Calculated properties

At the DFT-HSE06 level, a complex of As on a lattice site and a F interstitial defect in alpha-Ge shows a binding energy of the complex (positive if bound) for (As_{Ge}-F_{i})⁰ from As_{Ge}⁺¹ + F_{i}⁻¹ of 0.46 eV.
According to DFT-r2SCAN, a (0 1 0) slab of Au2BaGeS4 in C2221, No. 20 (top layer Ba, then 2 S) has an outward displacement of the outermost Ba atoms relative to the slab centre of -0.59 Å.
According to DFT-r2SCAN, a (10-11) slab of Ir in P63/mmc, No. 194 (top layer half a layer of Ir, then Ir and Ir) has a directionally averaged tensile surface stress of 3.8 N/m.
According to r2SCAN+rVV10 with HSE06 band edges, an As-for-S substitution in Rb2S2 in P-62m, No. 189 (site 4h at 1/3 2/3 0.18) has a zero-phonon line for hole capture in charge state -1 of 2.05 eV, a Franck–Condon relaxation energy on hole trapping by the -1 charge state of 0.49 eV, a ⟨ħω⟩ (h⁺ capture, initial q = -1) of 28 meV, a lower bound on the Huang–Rhys factor S for hole capture in charge state -1 of 17.6, a classical energy barrier for hole capture by multiphonon emission at charge -1 of 1.26 eV and an emission maximum assuming radiative hole capture by a center of charge -1 of 1.57 eV.
At the DFT-r2SCAN level, a neutral O vacancy in B6O18RhSr6Y in R-3, No. 148 (site 18f at 0.04 0.16 0.39, O-rich) shows a formation energy before geometry optimization of 5.83 eV and a net moment change of 0.0 μB.
According to DFT-HSE06, a P interstitial defect in 4H-CSi (remark: further charges may be stable) has an E(+3/+1) - E_VBM of 1.03 eV, an E_CBM - E(+3/+1) of 2.11 eV, an E(+1/-1) - E_VBM of 2.21 eV and an E_CBM - E(+1/-1) of 0.93 eV.
At the r2SCAN with HSE06 band edges level, a Cd-for-Si substitution in beta-N4Si3 (remark: further charges may be stable) shows a full width at half maximum of the emission band at 300 K for electron capture at charge -1 of 0.64 eV.
At the r2SCAN+rVV10 with HSE06 band edges level, a Zn-on-Te antisite in BeTe4Zn3 in P-43m, No. 215 (in the growth that favours it most) shows a defect formation energy ΔH_D,q (q = -4, E_F = E_V) of 12.42 eV.